crystal; system; theory; remark; result
non-crystalline TiO2 with 4.1 surface OH groups per square nanometer; reaction OH* + aniline → NHPh* + H2O, 1.46 nm² periodic slab, gas held at 10 Pa; transition-state theory on ωB97M-V//r2SCAN+rVV10; "not checked against measurements; one patch of a glass that a learned potential made"; "−kB d ln k_des/d(1/T) of the gaseous product at 250 °C 0.71 eV; 250 °C desorption rate constant of the gaseous product, as log10(k/s⁻¹) 8.7"
hydroxylated monoclinic ZrO2(-111), with 4.5 bridging OH per nm², carrying the product of O-H* + Ru(tmm)(CO)3 → O-Ru(CO)3(tmm·H)*; reaction Ru(CO)3(tmm·H)* + H2 → Ru(CO)2(tmm·H)(H2)* + CO, 1.33 nm² periodic slab, gas held at 10 Pa; transition-state theory on ωB97M-V//r2SCAN+rVV10; not checked against measurements; "−kB d ln k_des/d(1/T) of the gaseous product at 250 °C 0.33 eV; 250 °C desorption rate constant of the gaseous product, as log10(k/s⁻¹) 12.1"
non-crystalline HfO2 with 6.7 surface OH groups per square nanometer; "reaction [C2H3O2]* + Ru(tmm)(CO)3 → [C2H3O2]Ru(tmm)(CO)2* + CO (Ru(tmm)(CO)3 = tricarbonyl(trimethylenemethane)ruthenium) at a full inhibitor layer of acetic acid (bound by AcOH + OH* → C2H3O2* + H2O; 6.7 per nm²), 1.19 nm² periodic slab, gas held at 10 Pa"; transition-state theory on r2SCAN+rVV10; "not checked against measurements; one patch of a glass that a learned potential made; with estimated vibrations"; "−kB d ln k_des/d(1/T) of the gaseous product at 250 °C 0.20 eV; log10(ν_des / s⁻¹) of the gaseous product at 250 °C 13.9; 250 °C desorption rate constant of the gaseous product, as log10(k/s⁻¹) 11.9"
methylated amorphous SiO2 with 2.8 Si-CH3/nm² and 1.4 OH/nm² (model of SiOCH); "reaction Ru(tmm)(CO)3 → Ru(tmm)(CO)2* + CO (Ru(tmm)(CO)3 = tricarbonyl(trimethylenemethane)ruthenium) at a full inhibitor layer of butyl(dimethylamino)dimethylsilane (bound by SiMe2(nBu)(NMe2) + H* → SiC6H15* + C2H7N; 0.7 per nm²), 1.45 nm² periodic slab, gas held at 10 Pa"; transition-state theory on optB88-vdW//r2SCAN+rVV10; "not checked against measurements; one patch of a glass that a learned potential made; the slab may have a lower form; with estimated vibrations"; "−kB d ln k_des/d(1/T) of the gaseous product at 250 °C 0.26 eV; 250 °C desorption rate constant of the gaseous product, as log10(k/s⁻¹) 11.5"
a-Si3N4 with 4.3 NH2/nm² and 4.3 NH/nm²; reaction N-H* + SiH4 → N-SiH3* + H2, 1.16 nm² periodic slab, gas held at 10 Pa; transition-state theory on HSE06-D3(BJ)//r2SCAN+rVV10; "not checked against measurements; its edge-sharing tetrahedra may be unusually reactive; one patch of a glass that a learned potential made; the slab has a lower form"; "−kB d ln k_des/d(1/T) of the gaseous product at 250 °C 0.02 eV; 250 °C desorption rate constant of the gaseous product, as log10(k/s⁻¹) 12.4"
amorphous Ta2O5 with 4.7 OH per nm²; reaction O-H* + Ru(acac)3 → O-Ru(acac)2* + Hacac (Ru(acac)3 = tris(acetylacetonato)ruthenium), 1.27 nm² cell, gas at 10 Pa; transition-state theory on rev-vdW-DF2//r2SCAN+rVV10; "not checked against measurements; one patch of a glass that a learned potential made; the slab has a lower form"; "−kB d ln k_des/d(1/T) of the gaseous product at 250 °C 1.44 eV; 250 °C desorption rate constant of the gaseous product, as log10(k/s⁻¹) 4.5"
amorphous MoO3 with 4.1 OH/nm² (model of the native oxide on Mo); "reaction O-H* + MoO2Cl2 → O-MoO2Cl* + HCl at a full inhibitor layer of aniline (bound by aniline + OH* → C6H6N* + H2O; 2.7 per nm²), less one molecule per cell,, 1.46 nm² periodic slab, gas held at 10 Pa"; transition-state theory on HSE06-D3(BJ)//r2SCAN+rVV10; "not checked against measurements; a structure isn't fully relaxed; one patch of a glass that a learned potential made; with estimated vibrations"; "−kB d ln k_des/d(1/T) of the gaseous product at 400 °C 0.41 eV; 400 °C desorption rate constant of the gaseous product, as log10(k/s⁻¹) 12.9"
non-crystalline Al2O3 with 7.2 surface OH groups per square nanometer; reaction OH* + EtOH → OEt* + H2O (EtOH = ethanol), 1.11 nm² periodic slab, gas held at 10 Pa; transition-state theory on optB88-vdW//r2SCAN+rVV10; "not checked against measurements; one patch of a glass that a learned potential made; the slab has a lower form"; "−kB d ln k_des/d(1/T) of the gaseous product at 250 °C 0.34 eV; 250 °C desorption rate constant of the gaseous product, as log10(k/s⁻¹) 13.0"